crystal; case; theory; remark; result
Ge; C–In defect pair (CGe–InGe), at the measured lattice, charge -1, atom: C with 3 Ge at 2.05 to 2.06 Å and 1 In at 2.27 Å, part of the defect; HSE06 ΔSCF on r2SCAN geometries; "such values missed their lab check; one k-point can split like atoms by about 0.3 eV"; core-level C 1s binding-energy shift (relative to C on Ge's site at charge 0) -0.76 eV
bare W(110) slab; C atom (bonded to 2 H, C and I) of intact adsorbed EtI, at a coverage of 0.88/nm²; r2SCAN ΔSCF on r2SCAN+rVV10 geometries; "not checked against measurements; at best metastable, as a reacted form is lower"; "core-level C 1s binding-energy shift (relative to C bonded to 2 H, C and I in gaseous EtI, after adding the adsorbate-free surface's work function) -2.76 eV; initial-state part of the C 1s shift (relative to C bonded to 2 H, C and I in gaseous EtI, after adding the adsorbate-free surface's work function) 0.77 eV; final-state (screening) part of the C 1s shift (relative to C bonded to 2 H, C and I in gaseous EtI, after adding the adsorbate-free surface's work function) -3.53 eV"